First-principles data

Cu5Li [P6/mmm] was studied in LDA, where its density of states within about 0.2 eV of the Fermi level equals 0.296 states/eV per atom. Within rev-vdW-DF2, VMoSe4 [P-6m2] (keeping the MoVS4 lattice) is found to have a density of states within about 0.2 eV of the Fermi level of 0.458 states/eV per atom, a spin polarisation near the Fermi level of -9.94 % and a largest spin moment on one atom of 0.413 μB. δ-MoC was studied in r²SCAN, where its density of states within about 0.2 eV of the Fermi level equals 0.621 states/eV per atom and its mean Fermi velocity equals 6.048 10⁵ m/s. Within MS2, cubic perovskite NbBaO3 [Pm-3m] is found to have a density of states within about 0.2 eV of the Fermi level of 0.253 states/eV per atom. Within GGA-PBEsol, TiN is found to have a density of states within about 0.2 eV of the Fermi level of 0.390 states/eV per atom and a mean Fermi velocity of 7.524 10⁵ m/s. Within LDA, HgCdO2 [P4/mmm] (under uniaxial strain of +2.25% in the [100] direction) is found to have a density of states within about 0.2 eV of the Fermi level of 0.160 states/eV per atom and a mean Fermi velocity of 3.717 10⁵ m/s. Within LDA, L12 Au3Ni [Pm-3m] (remark: doubtful) is found to have a density of states within about 0.2 eV of the Fermi level of 0.627 states/eV per atom and a mean Fermi velocity of 5.093 10⁵ m/s. A two-dimensional crystal of MoTe2 (ε_biax = -0.8% in plane) was studied in WC, where its density of states within about 0.2 eV of the Fermi level equals 0.223 states/eV per atom, its energy relative to the unstrained cell equals 1.837 meV/atom and its mean in-plane stress, positive in tension equals -1.013 N/m. Nb2VN3 [Immm] (at 4.5 GPa) was studied in BLYP, where its density of states within about 0.2 eV of the Fermi level equals 0.592 states/eV per atom, its spin polarisation near the Fermi level equals 37.13 % and its largest spin moment on one atom equals 1.549 μB. MoWP2As2 [Cm] was studied in vdW-DF-cx, where its density of states within about 0.2 eV of the Fermi level equals 0.194 states/eV per atom. Within GGA-PBE, CoMnNa2As2 [P-4m2] (remark: doubtful) is found to have a density of states within about 0.2 eV of the Fermi level of 0.642 states/eV per atom, a spin polarisation near the Fermi level of -2.70 % and a largest spin moment on one atom of 2.329 μB. Nb2SrBaO6 [Fm-3m] (+1.5% (001) biaxial strain, out-of-plane dimension fixed) was studied in r²SCAN, where its density of states within about 0.2 eV of the Fermi level equals 0.265 states/eV per atom, its energy relative to the unstrained cell equals 8.139 meV/atom and its mean in-plane stress, positive in tension equals 6.217 GPa. Within GGA-PBEsol, AlCuNb2 [Pmmm] is found to have a density of states within about 0.2 eV of the Fermi level of 0.654 states/eV per atom and a mean Fermi velocity of 3.915 10⁵ m/s. A two-dimensional crystal of W3NbS8 (+2.4% uniaxial strain along the shortest lattice vector, other dimensions fixed) was studied in GGA-PBE, where its density of states within about 0.2 eV of the Fermi level equals 0.279 states/eV per atom. Within optB86b-vdW, NaGaSeTe [P4/mmm] is found to have a density of states within about 0.2 eV of the Fermi level of 0.716 states/eV per atom and a mean Fermi velocity of 2.858 10⁵ m/s. Within LDA, NiSi [Fm-3m] is found to have a density of states within about 0.2 eV of the Fermi level of 0.613 states/eV per atom and a mean Fermi velocity of 7.711 10⁵ m/s. Within GGA-PBEsol, GaFe2Sb [Pmn21] is found to have a density of states within about 0.2 eV of the Fermi level of 0.648 states/eV per atom, a spin polarisation near the Fermi level of -26.33 % and a largest spin moment on one atom of 2.014 μB. Within GGA-PBE, Nb2CN [Pmm2] is found to have a density of states within about 0.2 eV of the Fermi level of 0.551 states/eV per atom and a mean Fermi velocity of 3.612 10⁵ m/s. Within rSCAN, RuIr3Ni2Si3 [P3m1] is found to have a density of states within about 0.2 eV of the Fermi level of 0.651 states/eV per atom. fluorite PrO2 [Fm-3m] (P = 8 GPa) was studied in r²SCAN, where its density of states within about 0.2 eV of the Fermi level equals 1.533 states/eV per atom, its mean Fermi velocity equals 0.904 10⁵ m/s, its spin polarisation near the Fermi level equals 100 % and its largest spin moment on one atom equals 1.210 μB. Measurements on PrO2 (Fm-3m) at ambient pressure find an ordered moment of 0.6 μB (for Pr, low temperature, approximate value). Bi2In2Pd3 [C2/m] was studied in LDA, where its density of states within about 0.2 eV of the Fermi level equals 0.434 states/eV per atom. Sn4SiC3 [P3m1] was studied in r²SCAN, where its density of states within about 0.2 eV of the Fermi level equals 0.298 states/eV per atom. Within WC, Zn2CdCuO4 [Amm2] is found to have a density of states within about 0.2 eV of the Fermi level of 0.541 states/eV per atom and a largest spin moment on one atom of 0.000 μB. AuNiIn [P63/mmc] was studied in GGA-PBEsol, where its density of states within about 0.2 eV of the Fermi level equals 0.442 states/eV per atom. ZrN [P63/mmc] (+1.5% uniaxial strain along [11-20], other dimensions held) was studied in AM05, where its density of states within about 0.2 eV of the Fermi level equals 0.256 states/eV per atom. BiCu2Au2Sb [I4mm] was studied in r²SCAN, where its density of states within about 0.2 eV of the Fermi level equals 0.394 states/eV per atom. Within GGA-PBE, TaMnC2 [Amm2] is found to have a density of states within about 0.2 eV of the Fermi level of 0.534 states/eV per atom, a mean Fermi velocity of 3.421 10⁵ m/s, a spin polarisation near the Fermi level of -36.99 % and a largest spin moment on one atom of 0.911 μB. Within LDA, In2NiCo [P4/mmm] (+2% isotropic strain within the (100) plane) is found to have a density of states within about 0.2 eV of the Fermi level of 0.654 states/eV per atom, a mean Fermi velocity of 4.006 10⁵ m/s, a spin polarisation near the Fermi level of -0.77 %, a largest spin moment on one atom of 0.308 μB, an energy relative to the unstrained cell of 4.635 meV/atom and a mean in-plane stress, positive in tension of 2.608 GPa. Within GGA-PBE, HfN [F-43m] (+1% biaxial strain in the (110) plane) is found to have a density of states within about 0.2 eV of the Fermi level of 0.324 states/eV per atom and a mean Fermi velocity of 7.398 10⁵ m/s. PtPdNi2Si4 [Pm] (-2% biaxial strain in the (100) plane) was studied in SCAN, where its density of states within about 0.2 eV of the Fermi level equals 0.254 states/eV per atom. FeCo3 [Pm-3m] was studied in GGA-PBEsol, where its density of states within about 0.2 eV of the Fermi level equals 1.043 states/eV per atom, its mean Fermi velocity equals 3.450 10⁵ m/s, its spin polarisation near the Fermi level equals -68.85 % and its largest spin moment on one atom equals 2.633 μB. Ni3PtSiGe3 [Pm] (under uniaxial strain of -2.4% in the [001] direction) was studied in r²SCAN, where its density of states within about 0.2 eV of the Fermi level equals 0.285 states/eV per atom.